Simulation summary

Ti6IrNi (Pm-3); SevenNet-l3i5 (machine-learned potential); mean atomic volume: 16 A^3/atom
TaCoGa2 (Cmcm); PET-OMat-S (machine-learned potential); mean atomic volume: 14 A^3/atom
orthorhombic Ga2Al3As4Sb (Imm2); revPBE0; calculated band gap E_g: 2.3 eV
cubic Ca2YSbO6 (Fm-3m); GW (G₀W₀@r2SCAN); onset energy of strong light absorption (abs. coeff. 10/μm): 6.578 eV; reflectance R at λ = 589 nm: 9.000 %; refractive index at 589 nm: 1.857; optical constant k at λ = 589 nm: 0.000; refractive index at 193 nm: 2.504; optical constant k at λ = 193 nm: 0.095
cubic copper oxide (Cu5O8) (F-43m); PET-OMat-S (machine-learned potential); polycrystalline P-wave velocity: 5.401 km s⁻¹; transverse wave speed c_T in a polycrystalline solid: 2.414 km s⁻¹; elastic Debye temperature θ_D: 366.1 K
monoclinic zirconium tantalum silicide (Zr3Ta5Si8) (Pm); PBEsol; calculated band gap E_g: 0.0 eV
tetragonal manganese cobalt indium nitride (Mn2CoInN) (P4/mmm), +1% biaxial strain in the (001) plane; PBEsol; cell length a: 3.821 Å; c-axis length: 3.884 Å; theoretical density: 8.716 g/cm3; mean nearest-neighbour (NN) spacing: 2.075 Å; minimum first-shell distance around Mn: 1.911 Å; longest Mn bond length in the first coordination shell: 1.911 Å
Ti5Ir (P4/mmm); PET-OMAD-S (machine-learned potential); elastic Debye temperature θ_D: 322.6 K
rhombohedral intermetallic MnFe3Sn4 (R3); PBEsol; mean atomic volume: 16 A^3/atom
tetragonal intermetallic Fe3Zn (I4/mmm); LDA (remark: doubtful: it includes the strain energy of another functional's geometry); ΔE_f: 0.1 eV per atom
Mg4Pb (P-3m1); MACE-MPA-0 (machine-learned potential); bulk modulus B_0: 37 GPa
monoclinic arsenic(II) sulfide (C2/c), at 1.5 GPa; HSE06+D3(BJ); calculated lowest direct band-gap energy E_dir: 1.992 eV; directionally averaged hole effective mass (harmonic mean): 0.615 mₑ
monoclinic magnesium hafnium niobium carbide (MgHfNbC) (P2/m); optB88-vdW (remark: doubtful: it includes the strain energy of another functional's geometry); ΔE_f: -0.4 eV per atom
hexagonal Ta5BSn3 (P63/mcm); rMS-RPBEl (remark: doubtful: it includes the strain energy of another functional's geometry); ΔE_f: -0.1 eV per atom
tetragonal Mn2Co4SiGe (P4/mmm), +2% biaxial strain in the (001) plane, other dimensions held; PBEsol; electronic DOS in a window of about ±0.2 eV centered on the Fermi energy: 0.320 states/eV per atom; spin polarisation near the Fermi level: 98.18 %; largest local magnetic moment (spin contribution): 3.088 μB; strain energy per atom: 13.09 meV atom⁻¹; mean in-plane stress (negative in compression): 9.217 GPa
rhombohedral barium magnesium tin oxide (BaMgSn2O6) (R3); MACE-MPA-0 (machine-learned potential); mean atomic volume: 14 A^3/atom
tetragonal magnesium hafnium nitride (MgHf3N4) (I4/mmm); WC; mean atomic volume: 11 A^3/atom
cubic titanium gallium carbide (Ti6Ga2C) (Fm-3m); r2SCAN; electronic DOS in a window of about ±0.2 eV centered on the Fermi energy: 1.016 states/eV per atom; spin polarisation near the Fermi level: -22.83 %; largest local magnetic moment (spin contribution): 0.366 μB
monoclinic intermetallic IrCo4 (C2/m); PET-OMat-S (machine-learned potential); ΔE_f: 0.0 eV per atom
monoclinic lithium cadmium telluride (Li2CdTe2) (P21/m), at 1.5 GPa; r2SCAN (remark: doubtful); directionally averaged hole effective mass (harmonic mean): 0.424 mₑ
cubic intermetallic NiAg7 (Fm-3m); r2SCAN; elastic Debye temperature θ_D: 245.3 K
Kr (Fm-3m); MN15-L; conduction-band effective mass: 0.66 mₑ [experiment: Kr (solid, Fm-3m): electron mass = 0.5 m_e (from Wannier series of methyl iodide impurity, impurity absorption spectra)]
Sc2In2Al3N7 (Cm), -2.4% uniaxial strain along [010]; HSE06+BSE; RI at 589 nm (incl. excitons): 2.698
tetragonal LaAgSbF (P4/nmm), -3% uniaxial strain along [001]; HSEsol (remark: doubtful: the gap is so narrow that the bands may be crossed or inverted); calculated band gap E_g: 0.1 eV
Ti2CoAl (I4/mmm); PET-OMat-S (machine-learned potential); bulk modulus B_0: 129 GPa
monoclinic Mn8P2Sb5As (Cm); HISS; magnetic moment per atom: 1.7 Bohr magnetons per atom
tetragonal intermetallic RuPt4Zn (P4/mmm); PET-OMat-S (machine-learned potential); second-order elastic constant C44: 93.32 GPa; polycrystalline Poisson's ratio ν (Hill average): 0.327; polycrystalline P-wave velocity: 4.411 km s⁻¹; transverse wave speed c_T in a polycrystalline solid: 2.237 km s⁻¹; elastic Debye temperature θ_D: 303.2 K
rhombohedral zirconium gallium carbide (Zr5Ga2C3) (R-3m); LDA; ΔE_f: -0.9 eV per atom
orthorhombic cadmium tin diarsenide (Ama2), +1.5% biaxial strain in the (001) plane; r2SCAN; electronic DOS in a window of about ±0.4 eV centered on the Fermi energy: 0.112 states/eV per atom; strain energy per atom: 2.292 meV atom⁻¹; mean in-plane stress (negative in compression): 0.908 GPa
Ta4Ga3Al (Pmm2); HSE06; lowest zone-centre optic mode frequency (negative when imaginary): 33.01 cm-1
monoclinic intermetallic MnCo6 (C2/m); SevenNet-l3i5 (machine-learned potential); Voigt–Reuss–Hill shear modulus: 80.17 GPa; Young's modulus E in the Hill approximation: 178.2 GPa; polycrystalline Poisson's ratio ν (Hill average): 0.111; polycrystalline P-wave velocity: 4.513 km s⁻¹; transverse wave speed c_T in a polycrystalline solid: 2.985 km s⁻¹; elastic Debye temperature θ_D: 440.3 K
tetragonal CuPN2 (I-42d), -0.8% biaxial strain in the (100) plane; PET-OMat-S (machine-learned potential); mean atomic volume: 10 A^3/atom